Simulation summary

[MACE-MPA-0 (machine-learned potential)] cubic Lu1 Na1 O6 Zr2 (space group No. 225): polycrystalline longitudinal elastic wave velocity v_l = 6.779 km/s, polycrystalline shear wave velocity = 3.484 km/s, Debye temperature from elastic constants = 480.7 K
[DFT (PBE)] In3GaP4 (space group R3m): volume per atom = 25.1 Å3/atom
[DFT (PBE)] orthorhombic Ga1 N3 Sc1 Y1 (space group No. 44) (remark: without LO-TO splitting): highest phonon wavenumber at q = 0 (without LO–TO splitting) = 562 cm^-1
[SevenNet-l3i5 (machine-learned potential)] rhombohedral Ca1 F4 Pb1 (space group No. 166) (remark: without LO-TO splitting): highest phonon wavenumber at q = 0 (without LO–TO splitting) = 309 cm^-1
[DFT (PBEsol)] trigonal Ga1 In1 Sb2 (space group No. 156), (0001) in-plane biaxial strain of +2%, no out-of-plane cell relaxation: strain energy = 7.283 meV/atom, mean in-plane normal stress in the tension-positive convention = 2.058 GPa
[RPBE] gamma-TaNO, +1.6% [100] uniaxial strain, lateral dimensions fixed (remark: doubtful): average electron effective mass = 0.83 mₑ
[PET-OMAD-S (machine-learned potential)] orthorhombic Ge1 O8 Si1 W2 (space group No. 47): Hill shear modulus = 131.8 GPa, aggregate Young's modulus Y (VRH) = 334.5 GPa, ν (Hill average) = 0.269, polycrystalline longitudinal elastic wave velocity v_l = 7.137 km/s, polycrystalline shear wave velocity = 4.012 km/s, Debye temperature from elastic constants = 615.3 K
[PET-OMat-S (machine-learned potential)] trigonal Al1 As2 Ga1 (space group No. 156), +4.5% (0001) biaxial strain: strain energy = 40.26 meV/atom, mean in-plane normal stress in the tension-positive convention = 5.547 GPa